At the PBEsol level, YNi2Ge2 (No. 139) shows a D(E) averaged from about 0.2 eV below to about 0.2 eV above EF of 0.667 states/eV per atom, a Drude plasma energy ħω_p averaged over directions of 4.775 eV, an in-plane Drude plasma frequency of 4.313 eV, an unscreened plasma frequency along c of 5.585 eV, a ρ × λ (directional average) of 11.26 10⁻¹⁶ Ω m² and a resistivity–mean free path product in the basal plane of 12.47 10⁻¹⁶ Ω m².
According to HSE06, HfFe4Pd (No. 216) (applied [110]–[001] shear of +2.25%) has a D(E) averaged from about 0.2 eV below to about 0.2 eV above EF of 0.462 states/eV per atom, a spin polarization ratio near the Fermi energy of -27.90 %, a largest on-site spin moment of 3.052 μ_B, a strain-induced change in total energy of 1.690 meV per atom and a tangential stress of 1.865 GPa.
At the LDA level, CoPt2Ni (No. 123) shows a D(E) averaged from about 0.2 eV below to about 0.2 eV above EF of 1.415 states/eV per atom, an average Fermi velocity of 2.962 10⁵ m/s, a spin polarization ratio near the Fermi energy of -49.46 % and a largest on-site spin moment of 1.728 μ_B.
According to HSE06+D3(BJ), TiNbSe4 (P2/m) (+1% biaxial strain in the (001) plane) has a D(E) averaged from about 0.2 eV below to about 0.2 eV above EF of 0.351 states/eV per atom, a strain-induced change in total energy of 1.882 meV per atom and a half-trace of the in-plane stress tensor (compression negative) of 1.547 GPa.
According to r2SCAN+SOC, W (tungsten) (No. 66) has a D(E) averaged from about 0.2 eV below to about 0.2 eV above EF of 0.804 states/eV per atom.
According to PBEsol, CSi2 (No. 44) has a D(E) averaged from about 0.2 eV below to about 0.2 eV above EF of 0.135 states/eV per atom.
At the LDA level, Ca2Fe2OS2F2 (I4/mmm) shows a D(E) averaged from about 0.2 eV below to about 0.2 eV above EF of 0.581 states/eV per atom, a spin polarization ratio near the Fermi energy of -44.71 % and a largest on-site spin moment of 2.829 μ_B.
At the HSE06 level, Hf2IrCu (No. 225) (keeping the Hf2FeCu lattice) shows a D(E) averaged from about 0.2 eV below to about 0.2 eV above EF of 0.420 states/eV per atom and an average Fermi velocity of 3.947 10⁵ m/s.
According to optB86b-vdW, Hf2ZrN (Immm) has a D(E) averaged from about 0.2 eV below to about 0.2 eV above EF of 0.675 states/eV per atom and an average Fermi velocity of 3.006 10⁵ m/s.
According to PBEsol, YScNb2Ge2 (No. 99) has a D(E) averaged from about 0.2 eV below to about 0.2 eV above EF of 1.048 states/eV per atom, a Drude plasma energy ħω_p averaged over directions of 3.276 eV, an in-plane Drude plasma frequency of 3.202 eV, an unscreened plasma frequency along c of 3.419 eV, a ρ × λ (directional average) of 11.98 10⁻¹⁶ Ω m² and a resistivity–mean free path product in the basal plane of 12.93 10⁻¹⁶ Ω m².
According to HISS, CoPdNi4 (No. 65) (ε_biax = +2.25% in the (001) plane) (remark: doubtful: the cell isn't fully relaxed) has a D(E) averaged from about 0.2 eV below to about 0.2 eV above EF of 0.293 states/eV per atom, a spin polarization ratio near the Fermi energy of -30.02 %, a largest on-site spin moment of 2.166 μ_B, a strain-induced change in total energy of 47.56 meV per atom and a half-trace of the in-plane stress tensor (compression negative) of 2.835 GPa.
According to PBEsol, ScCu2NiB (P4/mmm) has a D(E) averaged from about 0.2 eV below to about 0.2 eV above EF of 0.518 states/eV per atom, a Hill shear modulus of 47.34 GPa, a Young's modulus E in the Hill approximation of 128.9 GPa, an elastic stiffness constant C11 of 324.4 GPa, an elastic stiffness constant C12 of 63.41 GPa and an elastic stiffness constant C13 of 74.61 GPa.
According to LDA, Ti3VIn2 (No. 123) (external pressure of 10 GPa) has a D(E) averaged from about 0.2 eV below to about 0.2 eV above EF of 0.655 states/eV per atom.
According to LDA, Fe5Ni (P4/mmm) (remark: not the ground state) has a D(E) averaged from about 0.2 eV below to about 0.2 eV above EF of 1.060 states/eV per atom, a spin polarization ratio near the Fermi energy of 5.80 % and a largest on-site spin moment of 2.365 μ_B.
At the BEEF-vdW level, NbFeCoSi (No. 216) shows a D(E) averaged from about 0.2 eV below to about 0.2 eV above EF of 0.293 states/eV per atom, an average Fermi velocity of 2.457 10⁵ m/s, a spin polarization ratio near the Fermi energy of 90.78 %, a Hill shear modulus of 77.14 GPa, a Young's modulus E in the Hill approximation of 206.9 GPa and an elastic stiffness constant C11 of 290.0 GPa.
At the rMGGAC level, SnHgBe2Te4 (P3m1) shows a D(E) averaged from about 0.2 eV below to about 0.2 eV above EF of 0.307 states/eV per atom.